Calculated properties

## Pt3NiSe8 [R-3m], Br substituting for Se (next to 3 Pt), 1 in 32
OFR2 results
electronic DOS in a window of about ±0.4 eV centered on the Fermi energy: 0.276 states/eV per atom

## In2GaAl5N8 [Cm], Ga_In^{0} (site 1 of 2), cell size N_atoms = 32
r²SCAN0 results
theoretical width of the largest electronic gap close to EF: 4.366 eV
theoretical energy gap between occupied and unoccupied states: 4.366 eV

## SrThBr6 [Pmma], nanosheet, number of layers: 1
HSE06+D3(BJ) results
ionization energy: 7.42 eV

## As5Te7I [P1], Si_As (site 1 of 5), site fraction 1/10
MACE-MPA-0+D3(BJ) (machine-learned potential) results
substitution energy: 0.25 eV

## ScFeSi [I4/mmm], (100) surface, 3.8 Å film
r²SCAN results
net spin moment: 0.87 μB/atom

## cupric oxide (CuO) [P42/mmc], Ga_Cu, site fraction 1/16
MACE-MPA-0 (machine-learned potential) results
substitution energy: -1.67 eV

## Mg3Lu2ScN3O3 [C2/m]
PBEsol results
hole effective mass (harmonic mean over directions): 0.246 m_e
modulus of rigidity (Hill average): 132.7 GPa
Hill Young's modulus EH: 316.5 GPa
Γ-point frequency of the computational cell's topmost phonon branch: 623.0 cm^-1
mixing enthalpy with respect to P4/mmm MgScNO and P4/mmm MgLuNO: 7.082 meV/atom
Poisson's ratio νH in the Hill approximation: 0.193

## Pb6SSe3Te2 [P4mm], Se_Te^{0} (site 1 of 2), 24-atom supercell, elemental reference states
PET-OMat-S (machine-learned potential) results
defect formation enthalpy ΔHf: -0.34 eV

## AgZnTe2 [I-42d]
r²SCAN results
electronic DOS in a window of about ±0.2 eV centered on the Fermi energy: 0.647 states/eV per atom

## Cs3RbCu2P2 [Pm], Si_P (10-fold site), site fraction 1/8
HSE06 results
unit cell dimension a: 6.349 Å
b lattice parameter: 6.387 Å
unit cell dimension c: 6.999 Å
average distance from the dopant site to its 2 nearest neighbors: 2.322 Å
relative variation of the volume per atom: 1.424 %

## Ti2GaN [P63/mmc], (10-10) surface, 5.2 Å film
r²SCAN results
surface formation energy: 2.35 J m⁻²

## ZrSn3S5Se3 [P3m1], Te_S (site 3 of 5), site fraction 1/15
HSE06+D3(BJ) results
theoretical width of the largest electronic gap close to EF: 1.211 eV
theoretical energy gap between occupied and unoccupied states: 1.211 eV